DFT results

According to HSEsol, Au2CoSn [Fm-3m, cubic] (remark: not the ground state; doubtful: it includes the strain energy of another functional's geometry) has an energy relative to the P4/mmm structure of -56.75 meV/atom.